Computed values

r²SCAN+rVV10 run on clean Ru(0001), Cl atom (bonded to 3 Ru of the surface) of the adsorbed product of the step WCl5 → WCl4* + Cl*, 0.99 nm⁻² coverage (remark: the product may have lower forms) finished: shortest bond length Cl-Ru (to the surface) = 2.47 Å, longest bond length Cl-Ru (to the surface) = 2.48 Å, height above the adsorbate-free surface's top heavy atom = 1.9 Å
B2GP-PLYP-D3(BJ)//ωB97X-D3(BJ) run on gas-phase dissociative electron attachment e⁻ + AsH2(NHtBu) → AsH(NHtBu)⁻ + H (remark: not checked against measurements) finished: thermochemical threshold energy at 0 K = 1.95 eV
DFT (r2SCAN) run on amorphous In-Zn oxide (In:Zn = 2:1), O atom (bonded to 2 In and 2 Zn; 3.39 Å from the defect) at an O vacancy (charge 0; the missing O was bonded to 3 In; nearest metals In at 1.4 Å, In at 2.1 Å, In at 2.4 Å, In at 3.3 Å and In at 3.3 Å) (remark: not checked against measurements; a learned potential made the glass; with the core hole its sign may differ) finished: initial-state O 1s binding-energy shift (relative to its element's mean in the defect-free film) = 0.01 eV, initial-state O 1s binding-energy shift (relative to the same atom without the defect) = 0.11 eV
HSE06-D3(BJ)//r²SCAN+rVV10 run on methyl-functionalized amorphous SiO2 (model of SiOCH) with 2.8 Si-CH3/nm² and 1.4 OH/nm², reaction O-H* + Hf(NMe2)4 → O-Hf(NMe2)3* + HNMe2 (Hf(NMe2)4 = tetrakis(dimethylamido)hafnium) at a full inhibitor layer of (dimethylamino)trimethylsilane (bound by SiMe3(NMe2) + H* → SiC3H9* + C2H7N; 0.7 per nm²), 1.45 nm² periodic slab model (remark: not checked against measurements; one patch of a glass that a learned potential made; the slab may have a lower form; the top may be a constrained point on the way into the layer) finished: transition-state energy (relative to the separated reactants) = -0.38 eV
DFT (PBEsol) run on TiO2 in the rutile structure, (110) film clamped to the lattice of MoO2, space group Imma, the ideal rutile cell's axes a ≤ b, single domain at 0 K and fixed strain (remark: the same calculation in r2SCAN+rVV10 missed its lab check; undoped rutile TiO2 comes out much too soft) finished: mean static permittivity = 74.6, static permittivity normal to the film = 82.9, static permittivity along a = 59.8, static permittivity along b = 59.8, static permittivity along c = 104
binary-encounter-Bethe (BEB) theory on Hartree-Fock orbitals with an ωB97M-V threshold run on gaseous GeEtCl3, name: trichloro(ethyl)germane (remark: not checked against measurements) finished: total electron-impact ionization cross section at 100 eV = 16.3 Å², total electron-impact ionization cross section at 200 eV = 12.7 Å², total electron-impact ionization cross section at 500 eV = 7.31 Å², total electron-impact ionization cross section at 1000 eV = 4.39 Å²
r²SCAN ΔSCF on r²SCAN+rVV10 geometries run on hydroxylated α-Al2O3 (0001) facet with bridge-bonded OH at a surface concentration of 15.3/nm², Br atom (bonded to Sn; accepting an H bond from O; one of 4 alike) of intact adsorbed SnBr4, 0.73 nm⁻² coverage (remark: its lab check passed, but had no case like this; a bond of the surface opens; less sure, as electrons probably drifted into a level that the hole pulls down) finished: core-level Br 3d5/2 binding energy (from the vacuum level of the adsorbate-free surface, calibrated to one measured line) = 73.62 eV
hybrid DFT (HSE06) run on Si (silicon), C interstitial (remark: a charge may not be stable; a lower state may be missing; this method missed its lab check) finished: lowest stable charge = -1 e
r²SCAN ΔSCF run on amorphous In-Ga-Zn-O (In:Ga:Zn = 5:1:3), O atom (neighbours Ga at 1.83 Å (which has 4 O), Zn at 1.96 Å (4 O), Zn at 2.05 Å (4 O), In at 2.48 Å (6 O); 2.5 Å from the defect) at interstitial H (charge -1; as H on metal; nearest metals In at 1.8 Å, Zn at 1.9 Å, In at 2.3 Å, Ga at 2.5 Å and Zn at 3.4 Å) (remark: not checked against measurements; a learned potential made the glass; usually not the lowest form at this charge; without the cell's charged background, about 0.2 eV higher per unit of positive charge) finished: core-level O 1s binding-energy shift (relative to its element's mean in the defect-free film) = -0.11 eV
PBE0-D3(BJ) run on gas-phase reaction Al(iPr-amd)I2 → Al(CH3)I2 + CH3CH(CH3)NCNCH(CH3)CH3, iPr-amd: N,N'-diisopropylacetamidinate (remark: a bond opens before this saddle, over an unknown barrier) finished: magnitude of the transition state's imaginary frequency = 432 cm-1, C-C distance in the transition state (breaking bond) = 2.06 Å, Al-N distance in the transition state (breaking bond) = 1.833 Å, Al-C distance in the transition state (forming bond) = 2.082 Å
DFT (r2SCAN) run on LaGeI [P-3m1], r2SCAN lattice parameters and atomic positions (remark: without dispersion, so weakly bound layers or chains may lie too far apart) finished: ballistic conductance per area (across the (0001) plane) = 0.0239 ×10¹⁵ S/m², ballistic conductance per area (across the (10-10) plane) = 0.243 ×10¹⁵ S/m², ballistic conductance per area (across the (11-20) plane) = 0.253 ×10¹⁵ S/m², ballistic conductance per area (across the (10-11) plane) = 0.231 ×10¹⁵ S/m²
DFT (r2SCAN) run on reduced-density amorphous InGaZnO4 (ρ = 4.75 g cm⁻³), O atom (bonded to 2 In and 1 Ga; 2.84 Å from the defect) at interstitial H (charge -1; as H on metal; nearest metals In at 1.9 Å, In at 2.1 Å, In at 2.8 Å, In at 2.8 Å and Zn at 2.9 Å) (remark: not checked against measurements; a learned potential made the glass; the structure isn't a minimum in HSE06; usually not the lowest form at this charge; without the cell's charged background, about 0.2 eV higher per unit of positive charge; with the core hole its sign may differ) finished: initial-state O 1s binding-energy shift (relative to its element's mean in the defect-free film) = -0.45 eV, initial-state O 1s binding-energy shift (relative to the same atom without the defect) = -0.26 eV
DFT (PBEsol) run on KNbO3 in its perovskite form, film orientation (001), biaxial strain +2%, space group Amm2 (No. 38), pseudocubic frame with a ≤ b (remark: not checked against measurements; the cell is polar, so this may be a frozen ferroelectric's response) finished: ionic polarization from formal charges = 31.4 μC/cm²
scalar-relativistic r²SCAN run on isolated neutral He–Au atom pair, energetically most favorable electronic state identified finished: highest occupied orbital energy (0.1 Å apart) = -2.98 eV, highest occupied orbital energy (0.125 Å apart) = -3.00 eV, highest occupied orbital energy (0.15 Å apart) = -3.02 eV, highest occupied orbital energy (0.2 Å apart) = -3.04 eV, highest occupied orbital energy (0.25 Å apart) = -3.06 eV, highest occupied orbital energy (0.3 Å apart) = -3.11 eV
hybrid DFT (HSE06) run on 4H-SiC [P63mc], Si on C's site next to a vacancy of C, 4H polytype, charge -1, spin 1/2, on the quasi-cubic site of C and the quasi-cubic site of C, about C1 symmetry, nucleus: Si with 4 C at 1.87 to 1.89 Å, 3.17 Å from the atom with the most spin (remark: the isotropic part lacks core polarization) finished: isotropic ²⁹Si hyperfine coupling a = -17.4 MHz, axial ²⁹Si hyperfine coupling b (A∥ = a + 2b) = -0.43 MHz
ωB97X-D3(BJ) run on pre-reaction complex of the gas-phase protolysis ZrCl4 + HCOOH → Zr(HCOO)Cl3 + HCl, multiplicity = 1 finished: Zr-Cl distance (bond that the reaction breaks) = 2.41 Å, Zr-Cl Mayer bond order (bond that the reaction breaks) = 0.86, H-O distance (bond that the reaction breaks) = 0.99 Å, H-O Mayer bond order (bond that the reaction breaks) = 0.88, Zr-O distance (bond that the reaction forms) = 2.29 Å, Zr-O Mayer bond order (bond that the reaction forms) = 0.28
B2GP-PLYP-D3(BJ)//ωB97X-D3(BJ) run on gas-phase dissociative electron attachment e⁻ + CF3C≡CH → CF3 + C2H⁻, parent molecule: 3,3,3-trifluoropropyne (remark: not checked against measurements) finished: thermochemical threshold energy at 0 K = 2.36 eV
rev-vdW-DF2 run on CH3CO on Ni-terminated δ-Ni2Si(100), axes b < a < c finished: net Bader charge on the adsorbate = -0.32 e, work function change on adsorption (one adsorbate per 1.05 nm²) = -0.31 eV, highest harmonic wavenumber of the adsorbate = 3040 cm-1
rev-vdW-DF2//r²SCAN+rVV10 run on SrF2(111), reaction Sr* + F* + Hacnac(g) → Sr(acnac)* + HF(g) (acnac = 4-iminopent-2-en-2-olate) at a top Sr atom (originally bonded to 7 F), 1.29 nm² cell (remark: not checked against measurements) finished: reaction energy of the ligand's uptake = 0.97 eV
optB88-vdW//rev-vdW-DF2 run on COH* → OH* + C* on Al-terminated γ-TiAl(110) (remark: the same calculation in rev-vdW-DF2 missed its lab check) finished: activation barrier from the adsorbed reactant = 0.04 eV
r²SCAN+rVV10 run on free-standing ZrO2 slab (parent phase: polar orthorhombic Pca21, orientation: (001), cation layers: 12), polar along c, 1×2 lateral cell, O²⁻ excess on the positive face and equal deficit on the negative face, each 1 per 53 Å² (remark: the same calculation in HSE06 missed its lab check; the k-mesh can miss a band edge) finished: ionisation energy (from the bulk band edge, polarization's positive face) = 7.44 eV, ionisation energy (from the bulk band edge, polarization's negative face) = 7.66 eV
RPBE on rescaled r²SCAN geometries run on MoSi2 [I4/mmm], free-standing 1.78 nm thick (101) film, 18 atomic layers, both faces Si-terminated and cut 0.99 Å above the next Mo layer (remark: this method missed its lab check on elements' work functions) finished: work function = 4.89 eV
r²SCAN ΔSCF on r²SCAN+rVV10 geometries run on gaseous (cyclopentadienyl)trimethoxotitanium (TiCp(OMe)3), C atom (bonded to 3 H and O; one of 3 alike), gas phase, single molecule finished: core-level C 1s binding energy (from the vacuum level, calibrated to one measured line) = 291.78 eV, core-level C 1s binding-energy shift (relative to C bonded to 4 H in gaseous CH4) = 0.94 eV, initial-state part of the C 1s shift (relative to C bonded to 4 H in gaseous CH4) = 1.68 eV, final-state (screening) part of the C 1s shift (relative to C bonded to 4 H in gaseous CH4) = -0.74 eV
DFT (r2SCAN) run on BN (boron nitride) [F-43m], under [110] uniaxial tensile stress (remark: past the first instability in r2SCAN) finished: transverse strain (along [001], at 15% tensile strain) = -2.8 %, transverse strain (along [001], at 17.5% tensile strain) = -3.2 %, transverse strain (along [001], at 20% tensile strain) = -3.6 %, transverse strain (along [001], at 22.5% tensile strain) = -3.9 %, transverse strain (along [001], at 25% tensile strain) = -4.1 %, transverse strain (along [001], at 27.5% tensile strain) = -4.4 %